Q: What does r²SCAN ΔSCF on r²SCAN+rVV10 geometries give for a surface N atom (bonded to H and 2 Si; donating an H bond to N; level with the adsorbate-free surface's top heavy atom) beside reacted aniline (split into C6H6N (on Si) and H (on N)) on adsorbate-free β-Si3N4(10-10) (coverage 0.76 × 10¹⁴ cm⁻²) (remark: its lab check passed, but had no case like this; other products may be lower)?
A: The BE(N 1s) relative to E_vac of the surface prior to adsorption (single-line experimental calibration) is 403.28 eV, the XPS chemical shift of N 1s from the substrate component is -0.23 eV, the initial-state contribution to the substrate-referenced nitrogen 1s binding-energy shift is -0.59 eV and the final-state contribution to the N 1s core-level shift relative to the substrate peak is 0.36 eV.

Q: What does r²SCAN ΔSCF on r²SCAN+rVV10 geometries give for an N atom (bonded to 2 C and Si) of intact adsorbed SiMe2(NMe2)2 on fluorinated monoclinic HfO2(001), with 7.6 bridging F per nm² (coverage 0.95 per nm²) (remark: its lab check passed, but had no case like this; one of several forms of this termination; the surface is metastable, as it has a lower form)?
A: The BE(N 1s) relative to E_vac of the surface prior to adsorption (single-line experimental calibration) is 404.12 eV.

Task: estimate the PBEsol ΔSCF on r²SCAN+rVV10 geometries result for an N atom (in C16H40N4Ta, which has no bond to the surface; bonded to 2 C and Ta; one of 2 alike) of reacted Ta(NtBu)(NEt2)3 (turned into C16H40N4Ta (with H from the slab, with no bond to the surface)) on (0001) surface of ruthenium with every fcc hollow occupied by one hydrogen atom (coverage 0.63 × 10¹⁴ cm⁻²) (remark: its lab check passed, but had no case like this; other products may be lower; the hole is probably overscreened in this small cell; a charge-transfer final state, so the main line may lie higher).
Answer: N 1s binding energy (referenced to the Fermi level, calibrated to one measured line) 398.88 eV

Q: What does PBEsol ΔSCF on r²SCAN+rVV10 geometries give for an N atom (in C6H18N3Si; bonded to 2 C and Si) of reacted SiH(NMe2)3 (split into C6H18N3Si (on Pt) and H (on Pt)) on bare Pt(111) (coverage 0.94 per nm²) (remark: its lab check passed, but had no case like this; other products may be lower; the hole is probably overscreened in this small cell)?
A: The N 1s binding energy (referenced to the Fermi level, calibrated to one measured line) is 398.52 eV.

Task: estimate the r²SCAN ΔSCF on r²SCAN+rVV10 geometries result for an N atom (bonded to 2 C and Hf; one of 4 alike) of intact adsorbed Hf(NMe2)4 on OH/H-terminated AlN(10-10) (one OH on each top-layer Al, one H on each top-layer N) (coverage 1.08 × 10¹⁴ cm⁻²) (remark: its lab check passed, but had no case like this; the surface is metastable, as it has a lower form; at best metastable, as a reacted form is lower).
Answer: BE(N 1s) relative to E_vac of the surface prior to adsorption (single-line experimental calibration) 401.89 eV, XPS chemical shift of N 1s from the substrate component 0.11 eV, initial-state contribution to the substrate-referenced nitrogen 1s binding-energy shift -0.45 eV and final-state contribution to the N 1s core-level shift relative to the substrate peak 0.56 eV

Task: estimate the RPBE ΔSCF on r²SCAN+rVV10 geometries result for an N atom (bonded to 2 C and Si, and to Cu of the surface) of intact adsorbed trimethyl(pyrrolidino)silane on pristine Cu(111) (coverage 0.67 × 10¹⁴ cm⁻²) (remark: its lab check passed, but had no case like this).
Answer: N 1s binding energy (referenced to the Fermi level, calibrated to one measured line) 398.61 eV